First-principles data

Q: What does r2SCANh give for Ca8CsGa9O42Si6Ta2W (C2)?
A: The density is 4.72 g/cm³.

Task: estimate the HSE06 hybrid DFT result for As2GeNi2O12Te (P312).
Answer: density 5.99 g/cm³ and energy above competing phases 19 meV/atom